Computed values

Crystal & Space group & System & Theory & Remark & Result \\
\hline
La$_2$SeH$_4$ & R$\bar{3}$m & - & r2SCAN & - & average volume per atom 15.4 Å³ per atom \\
Ir$_2$MnMo & P4/mmm & - & v2-sregTM & doubtful & magnetic moment per atom 0.29 Bohr magnetons per atom \\
Sn$_3$GaAu$_2$Ca$_2$ & Cm & at 0.5 GPa & SG4 & - & calculated band-gap energy 0.00 eV \\
CsKNa2Cd4P4 & I4mm & on the lattice of CsKNa2Mg4P4 & LAK & - & calculated lowest direct bandgap 1.018 eV \\
MgPb$_4$Se$_3$Te$_2$ & R$\bar{3}$m & - & PET-OMat-S (machine-learned potential) & - & average volume per atom 30.2 Å³ per atom \\
Co$_2$Ir$_3$ & Cmmm & - & r2SCAN & doubtful & average volume per atom 13.0 Å³ per atom \\
Ga$_5$CoLu & P4/mmm & +0.8% uniaxial strain along [110] & MACE-MPA-0 (machine-learned potential) & - & E(ε) − E(0) 0.391 meV atom⁻¹; σ$_{uniaxial}$ (tensile > 0) 0.927 GPa \\
C$_{20}$H$_{16}$Br$_2$ & P$\bar{1}$ & at 1.5 GPa & HSE06+D3 & - & a-axis lattice constant 4.166 Å; b 7.299 Å; unit-cell parameter c 12.27 Å; crystallographic density D$_x$ 1.899 g/cm³; mean NN distance 1.178 Å; shortest H nearest-neighbour distance 1.080 Å \\